Computed values

Q: What does LDA give for a Ti substitutional on Al (Ti_{Al}) in AlB2 (P6/mmm) (1 in 24)?
A: The density of states within about 0.4 eV of the Fermi energy is 0.129 states/eV per atom.

Task: estimate the PET-OMAD-S (machine-learned potential) result for MoNbTi2C4 (R-3m).
Answer: bulk elastic modulus 267 GPa

Q: What does HISS give for the (010) surface of Sr2ZnNBi (P21/m) (6.3 Å film)?
A: The calculated energy gap is 1.33 eV.

Q: What does r2SCAN give for a Sr substitutional on Sc (Sr_{Sc}) in orthorhombic perovskite AlScO3 (1 in 8)?
A: The a is 5.254 Å, the lattice parameter b is 7.265 Å, the c-axis lattice parameter is 4.987 Å, the average of the 8 shortest interatomic distances from the doping site is 2.460 Å and the atomic volume change ΔΩ/Ω0 is 2.542 %.

Task: estimate the MS1 result for an Au substitutional on Ge (Au_{Ge}) in chalcopyrite CdGeAs2 (1 in 8) (remark: doubtful: it includes the strain energy of another functional's geometry).
Answer: ΔE_sub 1.33 eV

Q: What does LDA give for the (100) face of Cu2Ge (P4/nmm) (9.2 Å film)?
A: The density of states within about 0.2 eV of the Fermi energy is 0.479 states/eV per atom.

Q: What does vdW-DF2 give for Se substituting for Cu (site 2 of 2) in BaCu3O4 (Cmmm) (1 in 12) (remark: doubtful: it includes the strain energy of another functional's geometry)?
A: The ΔE_sub is 1.44 eV.

Q: What does HSE06 give for the (11-20) face of VB3 (R-3m) (7.3 Å film)?
A: The density of states within about 0.2 eV of the Fermi energy is 0.201 states/eV per atom.

Task: estimate the PET-OMat-S+D3(BJ) (machine-learned potential) result for MgCa2Se3 (Immm).
Answer: heat of formation -1.80 eV per atom

Q: What does LDA give for RbCdInCl6 (P312) (remark: doubtful: it includes the strain energy of another functional's geometry)?
A: The heat of formation is -1.47 eV per atom.

Q: What does HSE06 give for a neutral Al antisite on the Ti site (Al_{Ti}) (site 2 of 2) in AlGaTi4N2 (P-6m2) (32-atom cell, from the pure elements) (remark: doubtful: it includes the strain energy of another functional's geometry)?
A: The formation enthalpy is 2.10 eV.

Q: What does WC give for the (010) surface of Ag2MnCr2S6 (C2/m) (10.2 Å film)?
A: The electron affinity (EA) is 4.69 eV.

Task: estimate the r2SCAN result for S substituting for Te (3-fold site) in hexagonal Sb2Te (P-3m1) (1 in 12) (remark: doubtful).
Answer: density of states within about 0.4 eV of the Fermi energy 0.155 states/eV per atom

Q: What does rev-vdW-DF2 give for a neutral Ni antisite on the Rh site (Ni_{Rh}) (site 1 of 3) in Ni3Rh3Nb2 (Pmmm) (32-atom cell, from the pure elements) (remark: doubtful: it includes the strain energy of another functional's geometry)?
A: The formation enthalpy is 0.33 eV.

Q: What does PBEsol give for Ca4SrO5 (C2/m)?
A: The direction-averaged hole mass mh (harmonic mean) is 0.825 m_e, the G_VRH is 73.68 GPa, the Hill-averaged Young's modulus is 180.4 GPa, the Poisson's ratio (Hill) is 0.224 and the polycrystalline longitudinal elastic wave velocity vl is 7.354 km s⁻¹.

Q: What does PBEsol give for the (010) surface of Pb6Se5Te (C2/m) (19.6 Å film)?
A: The E_vac − E_VBM is 4.47 eV.

Q: What does HSE06 give for a Zr substitutional on Hf (Zr_{Hf}) (15-fold site) in Hf5Si3 (P63/mcm) (5% Zr)?
A: The density of states within about 0.4 eV of the Fermi energy is 0.360 states/eV per atom.

Task: estimate the TASK result for SrAuIn (Pnma).
Answer: density of states within about 0.4 eV of the Fermi energy 0.400 states/eV per atom

Q: What does vdW-DF3-opt1 give for the (001) face of SnGe3 (Cmcm) (8.3 Å film, hydrogen-capped)?
A: The E_vac − E_VBM is 4.58 eV.

Task: estimate the HSE12 result for a Mo substitutional on Sn (Mo_{Sn}) in SnIr (P-3m1) (1 in 18).
Answer: density of states within about 0.4 eV of the Fermi energy 0.304 states/eV per atom

Q: What does HSE06 give for the (001) face of W5Ta6Ti (Immm) (6.8 Å film) (remark: doubtful: it includes the strain energy of another functional's geometry)?
A: The γ_surf is 3.21 J m⁻².

Q: What does MACE-MPA-0 (machine-learned potential) give for InK2Cl3 (Immm)?
A: The cell volume per atom is 33.7 Å^3/atom.

Q: What does r2SCAN+rVV10 give for a neutral vacancy on the Ni sublattice (V_{Ni}) (next to 4 Ge and 8 Ni) in Ni6TiGe (P4/mmm) (32-atom cell)?
A: The density of states within about 0.4 eV of the Fermi energy is 0.548 states/eV per atom.

Q: What does PBEsol give for Ga substituting for Hg (site 1 of 2) in MgHg2Zn2Te5 (R3m) (1 in 8)?
A: The calculated HOMO-LUMO energy gap ΔEHL is 0.000 eV and the calculated width of the largest electronic gap close to EF is 0.277 eV.